Calculated properties

| crystal | symmetry | functional | computed Eg [eV] |
|---|---|---|---|
| CaMgZr₁₂O₂₆ (calcium magnesium zirconium oxide) | R3̄, #148 | HSE | 5.4 |